compound & method & remark & reaction energy (each species adsorbed separately) [eV] \\
\hline
the reaction CN* → C* + N* on Ir(100) & rev-vdW-DF2 & not checked against measurements & -0.03 \\